{"compound": "novgorodovaite (CaCH2O3Cl)", "method": "r2SCAN", "remark": "doubtful", "mean electron effective mass [electron masses]": 3.46}
{"compound": "Li2TaNbS6", "space_group": "R3", "method": "SevenNet-0 (machine-learned potential)", "elastic constant C44 [GPa]": 3.00, "Poisson's ratio (Hill average)": 0.256}